r²SCAN run on tetragonal Ag3AuSc2 (No. 99), Ga_Au, 1 in 4 finished: density of states within about 0.4 eV of the Fermi level = 0.310 states/eV per atom
r²SCAN run on tetragonal CoIr2V (No. 123), Vac_Ir⁰, 32-atom cell finished: density of states within about 0.4 eV of the Fermi level = 0.725 states/eV per atom
rMS-RPBEl run on tetragonal AuIrHf4Si4 (No. 83) finished: density of states within about 0.4 eV of the Fermi level = 0.397 states/eV per atom
GGA-PBEsol run on tetragonal NiCrSrP2 (No. 119) finished: density of states within about 0.4 eV of the Fermi level = 0.646 states/eV per atom